{"formula": "4H-SiC", "case": "boron-on-carbon substitution paired with a chlorine-on-carbon substitution (BC–ClC), 4H polytype, charge +1, spin 1/2, on the hexagonal site of C and the quasi-cubic site of C, about Cs symmetry, nucleus: C with 4 Si at 1.88 Å, 4.36 Å from the atom with the most spin", "xc": "HSE06", "isotropic HFCC for ¹³C [MHz]": 19.9, "b(¹³C) (where A∥ = a + 2b) [MHz]": 1.73, "site spin magnetisation (Voronoi-cell integration) [electrons]": 0.018, "s-orbital spin population in the atom's PAW sphere [electrons]": 0.003, "p-orbital spin population in the atom's PAW sphere [electrons]": 0.009}
{"formula": "C", "sg": "Fd-3m", "case": "Mg on C's site next to O on C's site, charge 0, spin 1, about Cs symmetry, nucleus: C with 4 C at 1.53 to 1.55 Å, 6.61 Å from the atom with the most spin", "xc": "r2SCAN on HSE06 geometries", "remark": "the ground state is unsure; in a test radical the isotropic part was over 25% off the all-electron value", "isotropic HFCC for ¹³C [MHz]": 12.9, "b(¹³C) (where A∥ = a + 2b) [MHz]": 2.21}